Simulation summary

Q: What does r2SCAN give for Fr2Rb4IBr5 (space group C2/m)?
A: The volume is 46 A^3/atom.

Task: estimate the HSE06 result for CdZnSeTe (space group Cc).
Answer: volume 29 A^3/atom

Q: What does r2SCAN+SOC give for Ge9PbSn2 (space group P3m1, no. 156)?
A: The volume is 26 A^3/atom.

Task: estimate the PBEsol result for ordered Rb0.5K0.5NaSe0.75S0.25 (space group I4mm, no. 107).
Answer: volume 29 A^3/atom

Task: estimate the r2SCAN+rVV10 result for ordered Mg0.4Cd0.6Se (space group I-4m2, no. 119) (-0.5% equibiaxial strain in (001)).
Answer: volume 27 A^3/atom

Task: estimate the r2SCAN+SOC result for Cd2La3 (space group I4/mmm, no. 139).
Answer: volume 32 A^3/atom

Q: What does r2SCAN give for Ga2Al4N3As3 (space group P3m1)?
A: The volume is 16 A^3/atom.

Task: estimate the HSE06 result for Nb2Pt (space group I4/mcm, no. 140) (-1.6% equibiaxial strain in (001)).
Answer: volume 17 A^3/atom

Task: estimate the r2SCAN+D3(BJ) result for ordered AuGa0.5Al0.5Se2 (space group I-42m, no. 121).
Answer: volume 24 A^3/atom

Q: What does PBEsol give for ordered Sn0.25Ge0.5Si0.25O2 (space group C2/m, no. 12)?
A: The volume is 10 A^3/atom.

Task: estimate the HSE06 result for ordered CdSiAs0.5P1.5 (space group C2, no. 5).
Answer: volume 22 A^3/atom

Q: What does r2SCAN give for LiNi (space group R-3m, no. 166)?
A: The volume is 13 A^3/atom.